DFT results

HSEsol+SOC run on Zn3Al (#221) finished: density of states within about 0.4 eV of the Fermi level = 0.254 states/eV per atom
LAK run on VW2NbSi8 (P4/mmm) finished: density of states within about 0.4 eV of the Fermi level = 0.248 states/eV per atom
PBEsol run on Nb2NiPt3 (C2) finished: density of states within about 0.4 eV of the Fermi level = 0.629 states/eV per atom, shear modulus (Hill average) = 108.0 GPa, Young's modulus (Hill average) = 284.5 GPa, highest zone-centre vibration of the computed cell = 267.4 cm⁻¹, energy of mixing from NbPt2 and NbNi2 in the Immm structure = -2.439 meV/atom, Poisson's ratio (Hill average) = 0.318
r²SCAN+D3(BJ) run on HfPt4Se9Te (#156), under biaxial strain of +1.6% in the (0001) plane finished: density of states within about 0.4 eV of the Fermi level = 0.240 states/eV per atom, energy relative to the unstrained cell = 5.795 meV/atom, mean in-plane stress, positive in tension = 2.513 GPa
LDA run on Fe4ZnGa3Al4 (#44) finished: density of states within about 0.4 eV of the Fermi level = 0.695 states/eV per atom
HSE06 run on FeNiPd7 (#42) finished: density of states within about 0.4 eV of the Fermi level = 0.379 states/eV per atom, spin polarisation near the Fermi level = -43.37 %, largest spin moment on one atom = 3.829 μB, energy of mixing from Fe2Pd7 and Ni2Pd7 in the Fmmm structure = -6.973 meV/atom
r2SCAN run on RhAl (#123) finished: density of states within about 0.4 eV of the Fermi level = 0.326 states/eV per atom, shear modulus (Hill average) = 106.0 GPa, Young's modulus (Hill average) = 273.2 GPa, highest zone-centre vibration of the computed cell = 341.0 cm⁻¹, Poisson's ratio (Hill average) = 0.289, longitudinal speed of sound in a polycrystal = 6.613 km/s
PBEsol run on pyrite-type PtSb2 (#205), under biaxial strain of -1.5% in the (001) plane finished: density of states within about 0.4 eV of the Fermi level = 0.167 states/eV per atom, energy relative to the unstrained cell = 8.684 meV/atom, mean in-plane stress, positive in tension = -4.271 GPa
LDA run on FeNi2MgN (#123) finished: density of states within about 0.4 eV of the Fermi level = 0.920 states/eV per atom, spin polarisation near the Fermi level = -9.32 %, largest spin moment on one atom = 1.246 μB
HISS run on Y6Cd2AlIn3 (#107) finished: density of states within about 0.4 eV of the Fermi level = 0.447 states/eV per atom
vdW-DF2 run on alpha′-CoFe finished: density of states within about 0.4 eV of the Fermi level = 0.979 states/eV per atom, spin polarisation near the Fermi level = -69.36 %, largest spin moment on one atom = 2.718 μB [lab value: ordered moment = 3.05 μB (ordered CsCl type, for Fe, approximate)]
MS-PBEl run on TaW3Si8 (#47) finished: density of states within about 0.4 eV of the Fermi level = 0.206 states/eV per atom
PBEsol run on BaSrPtI (#11) finished: density of states within about 0.4 eV of the Fermi level = 0.442 states/eV per atom, shear modulus (Hill average) = 14.49 GPa, Young's modulus (Hill average) = 37.57 GPa, highest zone-centre vibration of the computed cell = 133.5 cm⁻¹, energy of mixing from Sr2PtI and Ba2PtI in the P21/m structure = -12.88 meV/atom, Poisson's ratio (Hill average) = 0.296
OFR2 run on GeSi11C2 (#160) finished: density of states within about 0.4 eV of the Fermi level = 0.093 states/eV per atom
optB88-vdW run on Hf2ZrVZn2Ga2 (#21) finished: density of states within about 0.4 eV of the Fermi level = 0.704 states/eV per atom
r²SCAN+rVV10 run on MnZn3O4 (P-43m) finished: density of states within about 0.4 eV of the Fermi level = 0.234 states/eV per atom, spin polarisation near the Fermi level = 99.61 %, largest spin moment on one atom = 4.145 μB, energy of mixing from ZnO and MnO in the F-43m structure = -11.47 meV/atom
rVV10 run on K3Ga3S3Te2Se (#157) finished: density of states within about 0.4 eV of the Fermi level = 0.785 states/eV per atom
HSE06 run on Ba2Sb (#139) (remark: doubtful) finished: density of states within about 0.4 eV of the Fermi level = 0.398 states/eV per atom
r2SCAN run on Ta4NiIr7 (#12), under biaxial strain of -1% in the (001) plane finished: density of states within about 0.4 eV of the Fermi level = 0.534 states/eV per atom, energy relative to the unstrained cell = 4.834 meV/atom, mean in-plane stress, positive in tension = -5.397 GPa
PBEsol run on RhCo2Al3 (P4/mmm) finished: density of states within about 0.4 eV of the Fermi level = 0.425 states/eV per atom, spin polarisation near the Fermi level = 5.95 %, largest spin moment on one atom = 0.101 μB
LDA run on V2Ir3Al (#123) finished: density of states within about 0.4 eV of the Fermi level = 0.782 states/eV per atom
r²SCAN+SOC run on ZrTa2Rh9 (P-3m1), +2% uniaxial strain along [11-20] finished: density of states within about 0.4 eV of the Fermi level = 0.652 states/eV per atom
LDA run on Nb3Ru6InGa2 (Immm) finished: density of states within about 0.4 eV of the Fermi level = 0.183 states/eV per atom
HSE12s+SOC run on La4Pb3SiO4 (#107) (remark: doubtful) finished: density of states within about 0.4 eV of the Fermi level = 0.228 states/eV per atom